First-principles data

HfTaCN (R3m, no. 160), neutral vacant N site, 28-atom simulation cell, with respect to the elemental phases by LDA → formation energy 3.02 eV
hexagonal cadmium(II) selenide, neutral vacant Se site, supercell size: 36 atoms, chemical potential limit: Cd-rich by MACE-MPA-0 (machine-learned potential) → formation energy 1.42 eV